According to rVV10, a niobium-on-germanium substitution (Nb_Ge) in orthorhombic copper germanate (1 out of 6) (remark: not the ground state) has a maximum spin magnetic moment on a single atom of 0.581 μB.
According to PBEsol+DMFT, a neutral manganese-on-arsenic antisite (Mn_As) (next to 3 Mn and 6 Nb) in MnNbAs in #189 (27-atom host supercell) (remark: not the ground state) has a largest long-lived d-shell local moment in the paramagnetic state of 2.295 μB and a max. d-shell μ_inst of 2.870 μB.